Computed values

Crystal	Symmetry	Theory	Result
LiAu2I3	C2221	r²SCAN+rVV10	formation energy per atom -0.39 eV per atom
Y3Th12P16	Im-3m	r2SCAN	magnetic moment 0.00 μ_B/atom
Cd2 O6 Te1 Tl2	C2/m	G0W0 with spin-orbit coupling	calculated bandgap 2.51 eV
La1 Li1 Po2	P3m1	r²SCAN+rVV10	calculated density 6.39 g/cc; cohesive energy (E<sub>coh</sub>) 3.98 eV per atom